First-principles data

RuReB2(11-22) slab [P-6m2] | DFT-r2SCAN | WF 4.3 eV
In3Ir2RhZr3(30-32) slab [P-62m] | DFT-r2SCAN | WF 4.1 eV
W3V(210) slab [Pm-3n] | DFT-r2SCAN | WF 4.3 eV
TaNiGe [Pnma], (112) surface, no spin | DFT-r2SCAN | WF 4.8 eV
Pb2Er3Dy3B2(10-14) slab [R-3m] | DFT-r2SCAN | WF 2.5 eV
BaNa2O(110) slab [I4/mmm] | DFT-r2SCAN | WF 2.1 eV
PdFe2(311) slab [Fd-3m] | DFT-r2SCAN | WF 4.3 eV
GaZnLi(10-13) slab [P6_3/mmc] | DFT-r2SCAN | WF 3.8 eV
AuCuZr2Hf2(103) slab [P4/mmm] | DFT-r2SCAN | WF 4.0 eV
Ti4GaN2 [Cmcm], (023) surface | DFT-r2SCAN | WF 3.6 eV
YbW4C4 [I4/m], (110) surface | DFT-r2SCAN | WF 2.5 eV
ZrCaSe2(10-14) slab [R-3m] | DFT-r2SCAN | WF 2.8 eV